Simulation summary

compound	symmetry	functional	remark	threshold energy for direct absorption of 1 per micrometer [eV]	theoretical E$_{onset}$ − E$_{g}$ [eV]	threshold energy for direct absorption of 10 per micrometer [eV]	α$_{dir}$(589 nm) [per μm]	limiting efficiency of a 0.5-micrometre-thick solar cell based on the direct absorption spectrum [%]
C$_{6}$H$_{5}$O$_{3}$N	P2$_{1}$/m, no. 11	r²SCAN+rVV10 shifted to the HSE06 gap	-	3.87	0.21	4.16	0.00	0.1
Cs$_{3}$AuI$_{2}$	Immm, no. 71	r²SCAN+rVV10 shifted to the HSE06 gap	-	3.95	0.14	4.01	0.00	0.0
HgMnI$_{3}$	P$\bar{1}$, no. 2	r²SCAN+U+rVV10 shifted to the HSE06 gap	-	2.77	0.08	2.80	0.00	7.4
Cs$_{2}$NaBiCl$_{6}$ (cesium sodium bismuth chloride)	R$\bar{3}$, no. 148	r²SCAN shifted to the HSE06 gap + SOC	-	4.01	0.30	4.01	0.00	0.0
C$_{2}$H$_{2}$F$_{3}$KO$_{4}$S	P2$_{1}$/c, no. 14	r²SCAN+rVV10 shifted to the HSE06 gap	-	8.68	0.94	9.63	0.00	0.0
RbScCr2O8	C2/m	r²SCAN shifted to the HSE06 gap	-	3.93	0.13	4.17	0.00	0.1
HoSeF	Pnma, no. 62	r²SCAN shifted to the HSE06 gap	4f levels left out	4.31	0.51	4.45	0.00	0.0
BaMnAlF$_{7}$	C2/c, no. 15	r²SCAN+U shifted to the HSE06 gap	-	6.40	0.31	9.48	0.00	0.0
ZnCr$_{2}$O$_{7}$ (zinc dichromate)	P2$_{1}$, no. 4	r²SCAN shifted to the HSE06 gap	-	3.92	0.02	4.04	0.00	0.1
LiCrPO4	P21/m	r²SCAN+U shifted to the HSE06 gap	-	4.30	0.07	4.40	0.00	0.0
HoIBr2	C2/m	r²SCAN+rVV10 shifted to the HSE06 gap	4f levels left out	4.57	0.37	4.71	0.00	0.0
CsHPO$_{3}$F (cesium hydrogen monofluorophosphate)	P$\bar{1}$, no. 2	r²SCAN shifted to the HSE06 gap	-	7.95	0.79	9.24	0.00	0.0
AuInS2	I-42m	r²SCAN+rVV10 shifted to the HSE06 gap	-	3.36	0.52	3.64	0.00	1.6
C$_{4}$H$_{6}$Cl$_{2}$CuN$_{2}$O$_{2}$	Pc, no. 7	r²SCAN+rVV10 shifted to the HSE06 gap	-	3.62	0.24	3.93	0.00	0.8
SrPbCl$_{4}$	I4$_{1}$/amd, no. 141	r²SCAN+rVV10 shifted to the HSE06 gap	-	5.37	0.34	5.44	0.00	0.0
Na2CaWF8	Pmmm	r²SCAN+U shifted to the HSE06 gap	-	4.92	1.63	6.43	0.00	0.0
LaInO$_{3}$ (lanthanum indate)	Imma, no. 74	r²SCAN shifted to the HSE06 gap	-	4.67	0.45	5.35	0.00	0.0
CsRb2KI4	P2/m	r²SCAN+rVV10 shifted to the HSE06 gap	-	4.91	0.02	5.66	0.00	0.0
TlEuI$_{3}$	Cmcm, no. 63	r²SCAN+rVV10 shifted to the HSE06 gap	-	2.99	0.10	3.79	0.00	4.6
TlIn2AlF6	P-1	r²SCAN shifted to the HSE06 gap	-	3.18	0.32	3.25	0.00	2.6
NaSc2F7	Cmmm	r²SCAN shifted to the HSE06 gap	-	9.11	0.73	9.24	0.00	0.0
SO2ClF	Pca21	r²SCAN+rVV10 shifted to the HSE06 gap	-	6.98	0.23	7.57	0.00	0.0
Cs$_{2}$NpO$_{4}$ (cesium neptunate)	I4/mmm, no. 139	r²SCAN shifted to the HSE06 gap	-	4.04	0.72	4.11	0.00	0.0
C$_{14}$H$_{8}$ClCrHgNO$_{3}$	P2$_{1}$, no. 4	r²SCAN+rVV10 shifted to the HSE06 gap	-	3.32	0.04	3.37	0.00	1.9